DFT results

- zinc-blende GaAs [F-43m], O on As's site next to interstitial H, charge 0, atom: As with 4 Ga at 2.43 to 2.44 Å, 3.3 Å from the defect: r2SCAN meta-GGA Bader charge of As (ground state) -0.68 e, change in the Bader charge of As (from the perfect crystal) -0.01 e